HISS run on wurtzite BP (P6_3mc, no. 186), -3.6% uniaxial strain along [0001], other dimensions held finished: computed band gap = 2.0 eV [experiment: unstrained BP (zinc blende, F-43m): band gap 2.0 eV]
M08-HX run on Ga3AlP3Sb (Amm2) finished: computed band gap = 3.1 eV
DFT-LDA run on zinc titanium nitride (ZnTiN2) (P3m1, no. 156) finished: computed band gap = 1.0 eV
HSE06+D3 run on TeAsCl (P6_3mc, no. 186), +2.4% uniaxial strain along [1-100] finished: computed band gap = 1.7 eV